Calculated properties

La3PdPtGe2 (C2/c)
functional: DFT-r2SCAN
mean Pd–neighbor distance (5 nearest neighbors): 2.755 Å
mean Pt–neighbor distance (5 nearest neighbors): 2.742 Å